Simulation summary

Formula, Symmetry, Case, Method, Remark, Result
PdLaSi, I41md, +2.25% uniaxial strain along [110], PET-OMat-S (machine-learned potential), -, volume per atom 22.7 Å^3/atom
AlRh2Mg, P4/mmm, -, r2SCAN, without LO-TO splitting, highest-frequency Γ mode without LO–TO splitting 357 cm-1
Ir3Mo, P63/mmc, -, PBEsol, -, basal-plane ρe-ph at 300 K 13.71 μΩ cm; phonon-limited resistivity along the c axis at 300 K 13.43 μΩ cm; electron-phonon coupling constant λ 0.368; electron MFP at 300 K 7.769 nm
ordered In0.6Al0.4As, Imm2, -, sX-LDA, -, theoretical band gap Eg 0.87 eV